{"compound": "tetragonal Ru₂Ni₄AlGe₅", "space_group": "I4/mmm, No. 139", "method": "DFT (r2SCAN)", "remark": "without LO-TO splitting", "highest optical phonon frequency at Γ [cm⁻¹]": 317}